According to MACE-MPA-0 (machine-learned potential), Ga substituting for Sn in SnSi2O6 in C2 (1 in 4) has a substitution energy E_sub of 0.38 eV.
According to SevenNet-l3i5 (machine-learned potential), an I-on-Te substitution (ITe) (next to 6 Ge) in Sc₂Ge₂Te₅ in #164 (1 in every 20 substituted) (remark: doubtful: it includes the strain energy of another functional's geometry) has a substitution energy E_sub of -0.01 eV.
According to r2SCAN, a Bi-on-Zr substitution (BiZr) in ordered Zr₀.₅Ti₀.₅Se₂ in #10 (+2.4% (100) epitaxial strain, dopant fraction 1/4) (remark: doubtful: it includes the strain energy of another functional's geometry) has a substitution energy E_sub of 4.44 eV.
At the PBEsol level, a N-on-O substitution (NO) (site 2 of 4) in YTaO₄ in #4 (1 in every 16 substituted) (remark: doubtful: it includes the strain energy of another functional's geometry) shows a substitution energy E_sub of 5.05 eV.
At the SevenNet-l3i5 (machine-learned potential) level, Nb substituting for Mo in TaMoS4 in P-6m2 (1 in 4) (remark: doubtful: it includes the strain energy of another functional's geometry) shows a substitution energy E_sub of -0.51 eV.
According to r2SCAN+D3(BJ)-ATM, a Bi-on-Ta substitution (BiTa) in TiTaCN in #160 (1 in every 7 substituted) has a substitution energy E_sub of 7.55 eV.
At the PBEsol level, Ga substituting for Si (site 1 of 2) in GeSi3O8 in Cmmm (1 in 6) shows a substitution energy E_sub of 4.47 eV.
According to PBE, a Cd-on-Ga substitution (CdGa) (site 2 of 2) in ScGaAlN₃ in #156 (1 in every 6 substituted) has a substitution energy E_sub of 3.36 eV.
At the r2SCAN level, a Cl-on-Se substitution (ClSe) in antifluorite Li₂Se in #225 (1 in every 16 substituted) shows a substitution energy E_sub of 1.61 eV.
According to r2SCAN, Sb substituting for Mo in MoSiC2 in P-4m2 (1 in 8) (remark: doubtful: it includes the strain energy of another functional's geometry) has a substitution energy E_sub of 0.79 eV.
At the PBEsol level, a Zr-on-Ti substitution (ZrTi) in TiTaSi₄ in #22 (1 in every 6 substituted) shows a substitution energy E_sub of 0.17 eV.
According to PBEsol, Sn substituting for Sb in a sheet of Sb2Se3 (1 in 14) has a substitution energy E_sub of -0.09 eV.
At the PET-MAD-S 1.6 (machine-learned potential) level, a Pb-on-As substitution (PbAs) in SrPtAs in #194 (1 in every 8 substituted) shows a substitution energy E_sub of 1.38 eV.
According to LDA, a Ge-on-As substitution (GeAs) (site 2 of 5) in ordered Ga₀.₂Al₀.₈As in #160 (1 in every 15 substituted) (remark: doubtful: it includes the strain energy of another functional's geometry) has a substitution energy E_sub of 1.87 eV.
At the rSCAN level, a P-on-Si substitution (PSi) (site 1 of 15) in ordered Ge₀.₀₆₂₅Si₀.₉₃₇₅ in #156 (1 in every 45 substituted) (remark: doubtful: it includes the strain energy of another functional's geometry) shows a substitution energy E_sub of 0.36 eV.
At the SevenNet-0 (machine-learned potential) level, a Pt-on-Ni substitution (PtNi) in RuNi in #166 (1 in every 16 substituted) shows a substitution energy E_sub of -0.17 eV.